First-principles data

Ge-I, C substitutional neighboring a monovacancy, at the measured lattice, charge -3, C3v symmetry, local vibrational mode: the only one, 2-fold degenerate by DFT-HSE06 -> vibrational wavenumber in the harmonic approximation using a cell with 64 sites and a single k point 638 cm-1
adsorbate-free Ru(0001), band of the symmetric N-C stretch of CH3 bonded to N (one mode per cell) at the reacting site before the step NMe2* → MeN=CH2* + H* (earlier: NMe2 is adsorbed alone), 1.0 nm² cell by rev-vdW-DF2 (remark: such values missed their lab check in r2SCAN+rVV10) -> harmonic vibrational frequency 900 cm-1
β-Si3N4(0001) with NH2 and NH coverages of 6.0 and 6.0 nm⁻², band of the N-C stretch of CH3 bonded to N (mixed with the C-C stretch of CH3 bonded to C; the lower in wavenumber of 2 such; one mode per cell) at the reacting site before the step N-Hf(NH2)(NEtMe)2* + NH3 → N-Hf(NH2)2(NEtMe)* + HNEtMe (earlier: Hf(NEtMe)4 binds at N-H and loses NEtMe as HNEtMe, then NH3 replaces the grafted group's NEtMe with NH2, releasing HNEtMe), 1.5 nm² cell by rev-vdW-DF2 (remark: such values missed their lab check in r2SCAN+rVV10) -> harmonic vibrational frequency 980 cm-1
amorphous SiO2 surface with 4.1 OH groups per nm², band of the bend of OH bonded to Si (the highest in wavenumber of 3 such; one mode per cell) at the reacting site before the step O-H* + (O)2Hf(C5H5)(NMe2)* → (O)3Hf(C5H5)* + HNMe2 (earlier: HfCp(NMe2)3 binds at O-H and loses NMe2 as HNMe2, then the grafted group loses NMe2 as HNMe2 to another O-H), 1.5 nm² cell by r2SCAN+rVV10 (remark: such values missed their lab check in r2SCAN+rVV10; one small patch, and a learned potential made the glass) -> harmonic vibrational frequency 1141 cm-1
wurtzite ZnO (P63mc), Si on Zn's site next to Sn on Zn's site, charge +2, Cs symmetry, local vibrational mode: the highest of 6, mainly a stretch of O-Si by DFT-r2SCAN (remark: its lab check passed, but had no case like this) -> harmonic frequency 903 cm-1, harmonic wavenumber for ²⁸Si → ³⁰Si isotopic substitution at the Si atom of the defect 892 cm-1, harmonic vibrational frequency with ¹⁸O substituted for ¹⁶O at an O site 1.62 Å from the defect Si atom 873 cm-1
adsorbate-free Mo(110), band of the symmetric N-C stretch of CH3 bonded to N (one mode per cell) at the reacting site before the step NMe2* → MeN=CH2* + H* (earlier: NMe2 is adsorbed alone), 1.1 nm² cell by r2SCAN+rVV10 (remark: such values missed their lab check in r2SCAN+rVV10) -> harmonic vibrational frequency 915 cm-1, ν̃_harm with H replaced by ²H 789 cm-1
hexagonal La2O3 (P-3m1), Ge on La's site next to interstitial O, charge -1, C1 but nearly Cs symmetry, local vibrational mode: the 2nd highest of 5, mostly of atoms other than the defect's O by PBEsol at r2SCAN's lattice (remark: its lab check passed, but had no case like this; the structure may be metastable in r2SCAN; the structure changed as it relaxed) -> harmonic frequency 645 cm-1
amorphous InGaZnO4 surface with 6.9 OH groups per nm², band of the O-H stretch of OH bonded to Ga (one mode per cell) at the reacting site before the step O-SnMe3* + H2O → O-SnMe2(OH)* + CH4 (earlier: SnMe4 binds at O-H and loses Me as CH4), 1.2 nm² cell by rev-vdW-DF2 (remark: such values missed their lab check in r2SCAN+rVV10; one small patch, and a learned potential made the glass) -> harmonic vibrational frequency 3677 cm-1
wurtzite GaN, Al-on-Ga substitution neighboring a N self-interstitial, charge +1, Cs symmetry, local vibrational mode: the 2nd highest of 6, mainly a stretch of N-Al by HSE06 at r2SCAN's lattice (remark: may lie within the host's longitudinal optical band) -> harmonic frequency 771 cm-1
otherwise H-passivated Si(001)-(2×1) surface, band of the symmetric Si-H stretch of SiH3 bonded to Si (one mode per cell) at the reacting site after the step SiH3Cl(g) → SiH3* + Cl* (at the two atoms of one dimer (bare Si and bare Si)), 2.4 nm² cell by r2SCAN+rVV10 (remark: the product may have lower forms) -> harmonic vibrational frequency 2199 cm-1, Morse estimate of the anharmonic vibrational wave number 2122 cm-1, ν̃_harm with H replaced by ²H 1564 cm-1
HfO2 (Pca21), C on O's site next to Mg on Hf's site, charge +4, at a 4-fold site of O, C1 symmetry, local vibrational mode: the highest of 4, mainly a stretch of O-C by PBEsol at r2SCAN's lattice (remark: its lab check passed, but had no case like this) -> harmonic frequency 1467 cm-1
AlN(10-10) surface with each top-layer Al capped by one OH and each top-layer N by one H, band of the umbrella of CH3 bonded to Si (3 modes per cell) at the reacting site after the step O-H* + SiMe3(NMe2) → O-SiMe3* + HNMe2, 0.9 nm² cell by rev-vdW-DF2 (remark: the product may have lower forms) -> intensity-weighted band center in the harmonic approximation 1228 cm-1
hydroxylated α-Al2O3(0001), with 15.3 bridging OH per nm², band of the Al-O stretch of OH bonded to two Al (one mode per cell) at the reacting site after the step O-H* + SiMe2(NMe2)2 → O-SiMe2(NMe2)* + HNMe2, 1.4 nm² cell by r2SCAN+rVV10 (remark: such values missed their lab check in r2SCAN+rVV10; the product may have lower forms; less sure, as it couples to atoms that were held) -> harmonic vibrational frequency 660 cm-1